Measurements on AlN (P63mc) find a bulk modulus of 207.9 GPa (hexagonal). When wurtzite AlN (P63mc) is calculated with r2SCAN, the bulk modulus K is 210 GPa.